{"compound": "elementary step Ni(CH2CHCH2)2(ads) + H(ads) → Ni(CH2CHCH2)(ads) + CH3CHCH2(ads) on NiAl(110) (Al/Ni termination) precovered with 10.7 H atoms/nm²", "system": "slab area 0.94 × 10⁻¹⁴ cm² per cell", "method": "harmonic transition-state theory on r²SCAN+rVV10//rev-vdW-DF2", "remark": "the same calculation in rev-vdW-DF2 missed its lab check on clean surfaces' barriers; the layer rearranges into a higher form than its reference, and a lower one may exist; may be too fast, as any rise to the separated fragments isn't counted", "log10 of the forward rate constant in site⁻¹ s⁻¹ at 200 °C and unit coverages": 2.6, "log10 of the forward rate constant in site⁻¹ s⁻¹ at 300 °C and unit coverages": 4.6, "log10 of the forward rate constant in site⁻¹ s⁻¹ at 400 °C and unit coverages": 6.0}
{"compound": "surface reaction Ru(cyclo[CCHCHCHCH])(C2H5)(CO)2_ads → Ru(C2H5)(CO)2_ads + cyclo[CCHCHCHCH]_ads on Ru(10-11)", "method": "harmonic transition-state theory on RPBE//rev-vdW-DF2", "remark": "a ligand is bound by another atom than usual; an adsorbate's ring lies on the surface, and has nearly left its metal", "log10(kf/s⁻¹) at 200 °C": 7.6, "log10(kf/s⁻¹) at 300 °C": 8.8, "log10(kf/s⁻¹) at 400 °C": 9.6}
{"compound": "the reaction NH* → H* + N* on Al-terminated D023-ZrAl3(110)", "method": "harmonic transition-state theory on r²SCAN+rVV10//rev-vdW-DF2", "remark": "the same calculation in rev-vdW-DF2 missed its lab check on barriers", "log10(kf/s⁻¹) at 200 °C": -1.6, "log10(kf/s⁻¹) at 300 °C": 1.0, "log10(kf/s⁻¹) at 400 °C": 2.8, "log₁₀(k_−1/s⁻¹), reverse step, per site with θ = 1 for each reacting adsorbate, T = 300 °C": 1.7}
{"compound": "reaction Ir(C2H4)2(Cp)* → Ir(C2H4)(Cp)* + C2H4* on Ir(211) precovered with 7.7 O per nm²", "system": "slab area 1.82 × 10⁻¹⁴ cm² per cell", "method": "harmonic transition-state theory on rev-vdW-DF2", "remark": "this method missed its lab check on clean surfaces' barriers; may be too fast, as any rise to the separated fragments isn't counted", "log10(kf/s⁻¹) at 200 °C": 4.1, "log10(kf/s⁻¹) at 300 °C": 5.7, "log10(kf/s⁻¹) at 400 °C": 6.9, "log10(sr) at 300 °C, with sr the reactive sticking coefficient without blocking by the layer": 0.0}
{"compound": "surface reaction CF3CHCHC(CF3)O* → CF3CCHC(CF3)O* + H* over θ-CuAl2(101) (Al/Cu termination)", "method": "harmonic transition-state theory on optB88-vdW//rev-vdW-DF2", "remark": "the same calculation in rev-vdW-DF2 missed its lab check on barriers; the surface itself rearranges", "log10(kf/s⁻¹) at 200 °C": 0.0, "log10(kf/s⁻¹) at 300 °C": 2.4, "log10(kf/s⁻¹) at 400 °C": 4.0}
{"compound": "the reaction Mo(acac)2* + O* → Mo(acac)* + CH3C(O)2CHC(CH3)O* on Mo(111)", "system": "acac: acetylacetonate", "method": "harmonic transition-state theory on rev-vdW-DF2", "remark": "this method missed its lab check on barriers", "log10 of the forward rate constant in site⁻¹ s⁻¹ at 200 °C and unit coverages": -3.1, "log10 of the forward rate constant in site⁻¹ s⁻¹ at 300 °C and unit coverages": -0.3, "log10 of the forward rate constant in site⁻¹ s⁻¹ at 400 °C and unit coverages": 1.7, "log₁₀(k_−1/s⁻¹), reverse step, per site with θ = 1 for each reacting adsorbate, T = 300 °C": 5.4}
{"compound": "cleavage of SiH2I2* into SiHI2* and H* on the (100) face of Co/Si-terminated CoSi predosed with 2.6 acac per square nanometre", "system": "1.56 nm² cell, acac: acetylacetonate", "method": "harmonic transition-state theory on optB88-vdW//rev-vdW-DF2", "remark": "the same calculation in rev-vdW-DF2 missed its lab check on clean surfaces' barriers; it may split as it lands", "log10(kf/s⁻¹) at 200 °C": 11.4, "log10(kf/s⁻¹) at 300 °C": 11.7, "log10(kf/s⁻¹) at 400 °C": 12.0}
{"compound": "the reaction Rh(acac)(cod)* → Rh(CH3C(O)CHC(CH2)O)(cod)* + H* on Rh(211) precovered with 5.6 CH3 per nm²", "system": "1.78 nm² cell, acac: acetylacetonate, cod: 1,5-cyclooctadiene", "method": "harmonic transition-state theory on RPBE//rev-vdW-DF2", "remark": "may be too fast, as any rise to the separated fragments isn't counted; the reactant is unbound in this method, so this means little", "log10(kf/s⁻¹) at 200 °C": 8.4, "log10(kf/s⁻¹) at 300 °C": 9.1, "log10(kf/s⁻¹) at 400 °C": 9.6}
{"compound": "reaction AlH3(N(CH3)3)* → AlH2(N(CH3)3)* + H* on Al-terminated Al3Ti(110) precovered with 10.0 Cl per nm²", "system": "slab area 1.4 × 10⁻¹⁴ cm² per cell", "method": "harmonic transition-state theory on rev-vdW-DF2", "remark": "this method missed its lab check on clean surfaces' barriers; the surface itself rearranges; an adsorbed state may be short-lived; it may split as it lands; the layer has a lower arrangement that the search missed; the layer rearranges into a higher form than its reference, and a lower one may exist; may include a further rebuilding of the surface; no saddle, and the path may rise further; may be too fast, as any rise to the separated fragments isn't counted", "log10(kf/s⁻¹) at 200 °C": 5.8, "log10(kf/s⁻¹) at 300 °C": 7.1, "log10(kf/s⁻¹) at 400 °C": 8.0}
{"compound": "reaction Mo(N(CH3)2)4* → Mo(CH3NCH2)(N(CH3)2)3* + H* on Si-terminated tetragonal MoSi2(112) precovered with 4.8 I per nm²", "system": "slab area 1.65 × 10⁻¹⁴ cm² per cell", "method": "harmonic transition-state theory on r²SCAN+rVV10//rev-vdW-DF2", "remark": "the same calculation in rev-vdW-DF2 missed its lab check on clean surfaces' barriers; includes a transfer of charge that depends on the cell, and is probably overstated; the layer rearranges into a higher form than its reference, and a lower one may exist; may be too fast, as any rise to the separated fragments isn't counted", "log10(kf/s⁻¹) at 200 °C": -1.2, "log10(kf/s⁻¹) at 300 °C": 1.2, "log10(kf/s⁻¹) at 400 °C": 2.9}
{"compound": "reaction dmap* → CH3N(CH3)CH2C(CH3)O* + H* on Ni/Si-terminated NiSi(111) precovered with 10.4 O per nm²", "system": "1.16 nm² cell, dmap: 1-dimethylamino-2-propoxide", "method": "harmonic transition-state theory on r²SCAN+rVV10//rev-vdW-DF2", "remark": "the same calculation in rev-vdW-DF2 missed its lab check on clean surfaces' barriers; the surface itself rearranges; the layer rearranges into a lower form than its reference; the layer has a lower arrangement that the search missed; counts from the reactant's rearranged layer; the search may have missed a lower arrangement of the layer; may include a further rebuilding of the surface", "log10(kf/s⁻¹) at 200 °C": -4.7, "log10(kf/s⁻¹) at 300 °C": -1.6, "log10(kf/s⁻¹) at 400 °C": 0.7}
{"compound": "CH3C(CH)O + O → CH3C(C)O + OH reaction with all species adsorbed on Pt(111)", "method": "harmonic transition-state theory on optB88-vdW//rev-vdW-DF2", "remark": "the same calculation in rev-vdW-DF2 missed its lab check on barriers; a lower path, on which other bonds change too, may exist", "log10 of the forward rate constant in site⁻¹ s⁻¹ at 200 °C and unit coverages": -0.7, "log10 of the forward rate constant in site⁻¹ s⁻¹ at 300 °C and unit coverages": 1.8, "log10 of the forward rate constant in site⁻¹ s⁻¹ at 400 °C and unit coverages": 3.5, "log₁₀(k_−1/s⁻¹), reverse step, per site with θ = 1 for each reacting adsorbate, T = 300 °C": -0.6}
{"compound": "the reaction Ru(EtCp)2* + H* → Ru(EtCp)* + EtCpH* on Al/Ru-terminated RuAl(110)", "system": "EtCpH: 1-ethylcyclopentadiene", "method": "harmonic transition-state theory on r²SCAN+rVV10//rev-vdW-DF2", "remark": "the same calculation in rev-vdW-DF2 missed its lab check on barriers; the path may rise further; only an estimate, as no saddle converged; the slab's lower magnetic state isn't used", "log10 of the forward rate constant in site⁻¹ s⁻¹ at 200 °C and unit coverages": -7.6, "log10 of the forward rate constant in site⁻¹ s⁻¹ at 300 °C and unit coverages": -3.9, "log10 of the forward rate constant in site⁻¹ s⁻¹ at 400 °C and unit coverages": -1.3, "log₁₀(k_−1/s⁻¹), reverse step, per site with θ = 1 for each reacting adsorbate, T = 300 °C": -15.3}
{"compound": "SiCl4* → SiCl3* + Cl* on N-precovered, Si-terminated tetragonal WSi2(112) (7.2 N/nm²)", "system": "slab area 1.24 × 10⁻¹⁴ cm² per cell", "method": "harmonic transition-state theory on optB88-vdW//rev-vdW-DF2", "remark": "the same calculation in rev-vdW-DF2 missed its lab check on clean surfaces' barriers; the surface itself rearranges; the barrier may be too high, as the path starts above the reactants' lowest state; the saddle has no imaginary mode on a rigid slab; the layer rearranges into a higher form than its reference, and a lower one may exist", "log10(kf/s⁻¹) at 200 °C": -1.0, "log10(kf/s⁻¹) at 300 °C": 1.3, "log10(kf/s⁻¹) at 400 °C": 2.9, "log₁₀(k_−1/s⁻¹), reverse step, per site with θ = 1 for each reacting adsorbate, T = 300 °C": -9.7}
{"compound": "chlorine loss from adsorbed Si2Cl6 (Si2Cl6* → SiCl2SiCl3* + Cl*) on the Si-terminated C54-TiSi2(111) slab carrying 8.8 preadsorbed CH3/nm²", "system": "slab area 1.36 × 10⁻¹⁴ cm² per cell", "method": "harmonic transition-state theory on RPBE//rev-vdW-DF2", "remark": "the surface itself rearranges; may include a further rebuilding of the surface; the barrier may be too low, as DFT didn't follow the whole path; may be too fast, as any rise to the separated fragments isn't counted; the reactant is unbound in this method, so this means little", "log10(kf/s⁻¹) at 200 °C": -13.8, "log10(kf/s⁻¹) at 300 °C": -9.2, "log10(kf/s⁻¹) at 400 °C": -5.9}
{"compound": "decomposition of Si3H8* to SiH3SiH2* + SiH3* on Si-terminated NbSi2(10-12) with an overlayer of 13.7 Si atoms nm⁻²", "system": "slab area 1.53 × 10⁻¹⁴ cm² per cell", "method": "harmonic transition-state theory on r²SCAN+rVV10//rev-vdW-DF2", "remark": "the same calculation in rev-vdW-DF2 missed its lab check on clean surfaces' barriers; the layer has a lower arrangement that the search missed", "log10(kf/s⁻¹) at 200 °C": 3.4, "log10(kf/s⁻¹) at 300 °C": 4.9, "log10(kf/s⁻¹) at 400 °C": 6.0, "log₁₀(k_−1/s⁻¹), reverse step, per site with θ = 1 for each reacting adsorbate, T = 300 °C": -5.9, "log₁₀ of the surface reaction probability per collision from the gas phase at 300 °C": -6.9}